DFT results

Task: estimate the ωB97M-V/SMD//B3LYP-D4 result for the aqueous cleavage of the Ge-O bond of Ge(OH)3-OSiH3 (a cluster model of SiGe's oxide) by HO2⁻ (keeping its O-O bond) (3 additional explicit water molecules, 1 M etchant, associative mechanism) (remark: this method missed its lab check).
Answer: Gibbs energy barrier at 25 °C (largest rise from the reactants or any minimum reached first) 45.5 kJ/mol, log10 of the Eyring rate per bond in s⁻¹ (25 °C, 1 mol/L of etchant) 4.8 and log10 of the second-order Eyring rate constant per bond in L mol⁻¹ s⁻¹ (25 °C, dilute limit) 8.9

Q: What does r²SCAN-D4/SMD//B3LYP-D4 give for the aqueous cleavage of the Si-O bond of Si(OH)2-O in the ring Si(OH)2O(SiH2O)4 (a cluster model of SiO2) by water (helped by H3PO4) (3 further explicit waters, etchant at 1 mol/L, a second alternative to the lowest path found, associative path) (remark: this method missed its lab check)?
A: The Gibbs energy barrier at 25 °C (largest rise from the reactants or any minimum reached first) is 85.1 kJ/mol.

Task: estimate the r²SCAN-D4/SMD//B3LYP-D4 result for the aqueous-phase reaction in which H<sub>2</sub>O<sub>2</sub> oxidizes the Ge-H bond of a GeH<sub>2</sub>(SiH<sub>3</sub>)-H cluster used to model SiGe (+3 explicit H2O, 1 M etchant, 1-step oxidation) (remark: this method missed its lab check; B3LYP-D4 and ωB97M-V disagree, so the saddle may be misplaced; ωB97M-V's barriers for Ge and SiGe are far above those from measured etch rates).
Answer: Gibbs energy barrier at 25 °C (largest rise from the reactants or any minimum reached first) 92.1 kJ/mol and log10 of the Eyring rate per bond in s⁻¹ (25 °C, 1 mol/L of etchant) -3.3

Q: What does ωB97M-V/C-PCM//B3LYP-D4 give for Si–C scission (cluster: Si(OH)<sub>3</sub>-CH<sub>3</sub>, model for: low-k OSG, etchant: HF, solvent: water) (3 additional explicit water molecules, 1 M etchant, associative pathway, not the lowest path found) (remark: this method missed its lab check)?
A: The Gibbs energy barrier at 25 °C (largest rise from the reactants or any minimum reached first) is 176.2 kJ/mol.

Q: What does ωB97M-V/SMD//B3LYP-D4 give for H<sub>2</sub>PO<sub>4</sub>⁻-mediated Si–N bond breaking in the Si(NH<sub>2</sub>)<sub>3</sub>-N(SiH<sub>3</sub>)<sub>2</sub> cluster model of silicon nitride in water (3 additional explicit water molecules, 1 M etchant, associative mechanism) (remark: this method missed its lab check; probably overstates the barrier, as another protonated group would leave first; ωB97M-V's Si-N barriers are far below those from measured etch rates)?
A: The Gibbs energy barrier at 25 °C (largest rise from the reactants or any minimum reached first, even off the path) is 51.8 kJ/mol and the log10 of the Eyring rate per bond in s⁻¹ (25 °C, 1 mol/L of etchant) is 3.7.

Q: What does PBE0-D3(BJ)/SMD//B3LYP-D4 give for the H<sub>3</sub>PO<sub>4</sub>-promoted aqueous hydrolysis of the Si-Si bond of SiH<sub>2</sub>(SiH<sub>3</sub>)-SiH<sub>3</sub> (Si cluster model) (3 extra explicit H2O, [etchant] = 1 M, direct route, no adduct) (remark: this method missed its lab check)?
A: The Gibbs energy barrier at 25 °C (largest rise from the reactants or any minimum reached first) is 140.2 kJ/mol and the log10 of the Eyring rate per bond in s⁻¹ (25 °C, 1 mol/L of etchant) is -11.8.

Task: estimate the ωB97M-V/C-PCM//B3LYP-D4 result for Ge(SiH<sub>3</sub>)(OH)<sub>2</sub>-H + OH⁻ (aqueous Ge-H cleavage, SiGe cluster model) (3 additional explicit water molecules, 1 M etchant, associative mechanism) (remark: this method missed its lab check; ωB97M-V's barriers for Ge and SiGe are far above those from measured etch rates).
Answer: Gibbs energy barrier at 25 °C (largest rise from the reactants or any minimum reached first) 77.7 kJ/mol and log10 of the Eyring rate per bond in s⁻¹ (25 °C, 1 mol/L of etchant) -0.8

Task: estimate the r²SCAN-D4/SMD//B3LYP-D4 result for the aqueous cleavage of the Si-O bond of Si(OH)2F-OSi(OH)3 (a cluster model of SiO2) by HO2⁻ (keeping its O-O bond) (3 further explicit waters, etchant at 1 mol/L, associative path) (remark: this method missed its lab check).
Answer: Gibbs energy barrier at 25 °C (largest rise from the reactants or any minimum reached first) 54.3 kJ/mol and log10 of the Eyring rate per bond in s⁻¹ (25 °C, 1 mol/L of etchant) 3.3

Task: estimate the r²SCAN-D4/SMD//B3LYP-D4 result for the scission by HF(aq) with HCl(aq) of the Si–N bond in the Si(OH)<sub>3</sub>-N(SiH<sub>3</sub>)<sub>2</sub> cluster model of SiN_x (3 more waters included explicitly, 1 mol dm⁻³ etchant with its components already associated, proceeds associatively) (remark: this method missed its lab check; ωB97M-V's Si-N barriers are far below those from measured etch rates).
Answer: Gibbs energy barrier at 25 °C (largest rise from the reactants or any minimum reached first) 53.5 kJ/mol and log10 of the Eyring rate per bond in s⁻¹ (25 °C, 1 mol/L of preassociated etchant) 3.4

Task: estimate the ωB97M-V/SMD//B3LYP-D4 result for the aqueous SiH<sub>3</sub>-NHSiH<sub>3</sub> + OH⁻ reaction (Si–N cleavage, cluster model of hydrogen-rich nitride or polysilazane) (3 additional explicit water molecules, 1 M etchant, associative pathway, not the lowest path found) (remark: this method missed its lab check; the vibrations don't confirm a saddle; ωB97M-V's Si-N barriers are far below those from measured etch rates).
Answer: Gibbs energy barrier at 25 °C (largest rise from the reactants or any minimum reached first) 46.6 kJ/mol

Task: estimate the ωB97M-V/C-PCM//B3LYP-D4 result for the aqueous oxidation of the Si-H bond of Si(AsH2)(SiH3)(OH)-H (a cluster model of silicon with arsenic) by H2O2 (3 additional explicit water molecules, 1 M etchant, single-step oxidation, alternative to the lowest pathway found) (remark: this method missed its lab check; probably too high, as this functional overestimates saddles with a long O-O bond).
Answer: Gibbs energy barrier at 25 °C (largest rise from the reactants or any minimum reached first) 165.1 kJ/mol

Task: estimate the ωB97M-V/C-PCM//B3LYP-D4 result for the aqueous cleavage of the Si-H bond of SiH(SiH3)2-H (a cluster model of silicon) by two HF (3 more waters included explicitly, 1 mol dm⁻³ etchant with its components already associated, proceeds associatively) (remark: this method missed its lab check).
Answer: Gibbs energy barrier at 25 °C (largest rise from the reactants or any minimum reached first) 106.7 kJ/mol and log10 of the Eyring rate per bond in s⁻¹ (25 °C, 1 mol/L of preassociated etchant) -5.9